{"compound": "Sc5SiSe4", "space_group": "I4/m, No. 87", "method": "WC", "DOS near EF (about ±0.4 eV) [states/eV per atom]": 0.495}
{"compound": "YSc3Cu4", "space_group": "P4/mmm, No. 123", "system": "Sc-site Zr (site 3 of 3), 1 out of 12", "method": "optPBE-vdW", "remark": "doubtful: the average over energy may be far from the value at the Fermi level itself, and can even change the other way", "DOS near EF (about ±0.4 eV) [states/eV per atom]": 0.874}